compound  symmetry  functional  remark  effective mass of electrons [m0]
IrZnNaH6  F-43m, no. 216  TASK  -  0.61
Ba2Ca4Se5S  C2  r2SCAN  doubtful  0.41
SnBaNaK  F-43m, no. 216  PBEsol  doubtful  0.27
Al3AsSb2  P6_3mc, no. 186  vdW-DF3-opt1  doubtful: the gap is so narrow that the bands may be inverted  0.09
Mg4S2SeTe  P4mm, no. 99  HSE06  -  0.32
HfLi3NaS4  P-43m, no. 215  r²SCAN+D3(BJ)  -  1.06
Al2CaS4  I422, no. 97  r2SCAN  doubtful  0.55
Al2InAs2Sb  Pm, no. 6  mBJ  -  0.15
IrNaCs2Cl6  Fm-3m, no. 225  WC  -  0.66
Na2HgSiSSe3  Cm  PBEsol  -  0.17
SnInAgO4  I-4, no. 82  r²SCAN+D3(BJ)  doubtful: it relaxed to a cell whose proportions differ from the given one's by over 8%  0.26
La3AsO6  R-3  PBEsol  -  1.59
BiAuF4  I4_1/amd, no. 141  HSE12s  -  1.66
Sr3CaS3O  Amm2  AM05  -  0.56
ZnSiN2  R3m, no. 160  LDA  -  0.26
LaCuO3  Ama2  LDA  doubtful  2.96
Zn5Se2Te3  R3m  r2SCAN  -  0.13
SnSi4C5  Imm2, no. 44  vdW-DF3-opt1  -  0.30
Ga7NAs6  R3, no. 146  AK13  -  0.08
Mg2Cd2SSe3  Amm2, no. 38  PBEsol  -  0.15
Fr2Se3  Cmc2_1, no. 36  r²SCAN+D3(BJ)-ATM+SOC  -  0.51
Ga2AgLiTe4  I-4, no. 82  SG4  -  0.12
AlBiF6  R-3, no. 148  PBEsol  -  0.97
SnLa2Se4  C2/m, no. 12  optB88-vdW  -  0.53
GaNaSSe  I2_12_12_1, no. 24  r2SCAN  -  0.27
RhSrLiF6  P312, no. 149  r²SCAN-L  doubtful  6.78
SnMg2SiN4  I-4, no. 82  LDA  -  0.28
HgCsRbTe  F-43m, no. 216  r²SCAN+D3(BJ)  -  0.34
Fr2AsCl5  I4mm, no. 107  TASK  doubtful  3.20
NaPSe2  R3m  PBEsol  doubtful: the gap is so narrow that the bands may be inverted  0.15
InNaH4  Cmcm, no. 63  GAM  doubtful: it relaxed to a cell whose proportions differ from the given one's by over 8%  0.88
WCdBa2O6  I4/m, no. 87  PBEsol  -  1.92